Computed values

Formula & Symmetry & Functional & Direct optical absorption onset E$_{onset}$ at 1 μm⁻¹ [eV] & Calculated absorption onset relative to the band gap [eV] & Direct optical absorption onset E$_{onset}$ at 10 μm⁻¹ [eV] & Direct contribution to the absorption coefficient at 589 nm [per μm] & Theoretical maximum power conversion efficiency of a 0.5 μm thick solar cell from direct absorption [%] \\
\hline
CrFInO$_{4}$ & C2/m & r2SCAN shifted to the HSE06 gap & 3.93 & 0.10 & 4.24 & 0.00 & 0.1 \\
AlC$_{4}$N$_{2}$H$_{4}$Br$_{3}$ & C2/c & r2SCAN+rVV10 shifted to the HSE06 gap & 3.63 & 0.02 & 3.81 & 0.00 & 0.8 \\